formula, space group, functional, ΔE_mix vs. Fm3̄m BaS and Fm3̄m BaTe [meV per atom]
Ba2TeS, P4/mmm, SevenNet-l3i5 (machine-learned potential), 70.45